Compound & Symmetry & System & Theory & Theoretical band gap [eV] \\
\hline
Hf₂GeN₄ & I4̄2d, tetragonal & -1.2% uniaxial strain along [001] & DD-RSH-CAM & 3.1 \\